{"compound": "Rb₂PmDySe₄", "space_group": "#10", "method": "r2SCAN+rVV10", "heat of formation [eV atom⁻¹]": -2.03}
{"compound": "TiIr₃Al₂", "space_group": "#123", "method": "r2SCAN", "heat of formation [eV atom⁻¹]": -1.03}
{"compound": "NbNi₂Cu", "space_group": "#59", "method": "r2SCAN", "heat of formation [eV atom⁻¹]": -0.17}
{"compound": "Na₂CuMnI₆", "space_group": "#146", "method": "r2SCAN+U+rVV10", "heat of formation [eV atom⁻¹]": -0.79}
{"compound": "Ba5P2O2", "space_group": "Fmmm", "method": "r2SCAN+rVV10", "heat of formation [eV atom⁻¹]": -1.94}
{"compound": "Cs₂NaCmAt₆", "space_group": "#225", "method": "r2SCAN+rVV10", "heat of formation [eV atom⁻¹]": -1.39}
{"compound": "Mg2Ag2Au", "space_group": "C2/m", "method": "r2SCAN", "heat of formation [eV atom⁻¹]": -0.30}
{"compound": "TlCdFe₂Br₈", "space_group": "#1", "method": "r2SCAN+U+rVV10", "heat of formation [eV atom⁻¹]": -0.78}
{"compound": "Mg₂CoZn", "space_group": "#44", "method": "r2SCAN", "heat of formation [eV atom⁻¹]": 0.03}
{"compound": "Hf₅VSi₄", "space_group": "#83", "method": "r2SCAN", "heat of formation [eV atom⁻¹]": -0.80}
{"compound": "C14H13ClO4", "space_group": "P-1", "method": "r2SCAN+rVV10", "heat of formation [eV atom⁻¹]": -0.28}
{"compound": "Ir₂CuGe", "space_group": "#225", "method": "r2SCAN", "heat of formation [eV atom⁻¹]": -0.09}
{"compound": "LiSr2PuSe4", "space_group": "P2/m", "method": "r2SCAN+rVV10", "heat of formation [eV atom⁻¹]": -2.01}
{"compound": "NaSr₂PuO₆", "space_group": "#14", "method": "r2SCAN", "heat of formation [eV atom⁻¹]": -2.79}
{"compound": "Sr₂In₃Sn₃", "space_group": "#47", "method": "r2SCAN", "heat of formation [eV atom⁻¹]": -0.39}
{"compound": "CaMnCoC₂", "space_group": "#119", "method": "r2SCAN", "heat of formation [eV atom⁻¹]": -0.06}
{"compound": "Ti₃O₄", "space_group": "#42", "method": "r2SCAN+U", "heat of formation [eV atom⁻¹]": -2.93}
{"compound": "Hf₆FePt₂", "space_group": "#38", "method": "r2SCAN", "heat of formation [eV atom⁻¹]": -0.51}
{"compound": "Bi₂CuS₄", "space_group": "#62", "method": "r2SCAN+rVV10", "heat of formation [eV atom⁻¹]": -0.28}
{"compound": "TiCoRhAl", "space_group": "#216", "method": "r2SCAN", "heat of formation [eV atom⁻¹]": -0.84}
{"compound": "CuMn₅S₈", "space_group": "#216", "method": "r2SCAN", "heat of formation [eV atom⁻¹]": -0.86}
{"compound": "MgCrZn₄", "space_group": "#216", "method": "r2SCAN", "heat of formation [eV atom⁻¹]": -0.10}
{"compound": "LaFePdSb₂", "space_group": "#11", "method": "r2SCAN", "heat of formation [eV atom⁻¹]": -0.67}
{"compound": "TlCoPuCl6", "space_group": "Cc", "method": "r2SCAN+U", "heat of formation [eV atom⁻¹]": -1.68}